First-principles data

formula; system; theory; remark; rise in G at 25 °C evaluated between the same two points as the ωB97M-V barrier [kJ/mol]
rupture of the Si–Cl bond of the post-halogen-etch silicon model cluster Si(SiH3)3–Cl by H3PO4(aq); with 3 extra explicit water molecules and 1 M etchant, via an associative route; B3LYP-D4/C-PCM; "this method missed its lab check; rough, as its top isn't a saddle"; 58.8
aqueous oxidation of the Si-Sb bond of SiH2(OH)-SbH2 (a cluster model of antimony-doped silicon) by peracetic acid with HF; 1 mol dm⁻³ preassociated etchant, 3 further water molecules treated explicitly, oxidation in one elementary step; B3LYP-D4/C-PCM; this method missed its lab check; 66.6
breaking of the Si-O bond in a cluster model of SiO2, SiF3-OSi(OH)3, on reaction with H3PO4 in the aqueous phase; with 2 extra explicit water molecules and 1 M etchant, via an associative route; B3LYP-D4/C-PCM; "this method missed its lab check; a lower path may exist"; 42.6
silicon-germanium bond oxidation by an aqueous etchant of H2O2 plus HCl in the Si(GeH3)3-GeH3 cluster used to model SiGe; 1 mol dm⁻³ preassociated etchant, 3 further water molecules treated explicitly, oxidation in one elementary step; B3LYP-D4/C-PCM; "this method missed its lab check; ωB97M-V's barriers for Ge and SiGe are far above those from measured etch rates"; 126.6